formula, space group, system, theory, result
tetragonal SnIn2Ag12Au, "P4mm, No. 99", "neutral interstitial Au, 32 atoms/cell", vdW-DF, mean density of states in a window of roughly ±0.4 eV centred on E_F 0.275 states/eV per atom
orthorhombic PbIr2Y5, "Fmmm, No. 69", "Ti on the Y site (3-fold site), 1/20 substitution", BEEF-vdW, mean density of states in a window of roughly ±0.4 eV centred on E_F 0.991 states/eV per atom
monoclinic In2Ba6O, "P2_1/c, No. 14", "neutral N at an interstitial site, 36 atoms/cell", r2SCAN, mean density of states in a window of roughly ±0.4 eV centred on E_F 0.907 states/eV per atom
orthorhombic Ga2Al2IrCo3, "Pmmm, No. 47", -, PBEsol, mean density of states in a window of roughly ±0.4 eV centred on E_F 0.489 states/eV per atom; near-E_F spin polarization 2.87 %; G_H 96.73 GPa; E_VRH 251.3 GPa; highest Γ-point phonon frequency of the simulation cell 380.2 cm-1; highest spin moment of any atom 0.128 Bohr magnetons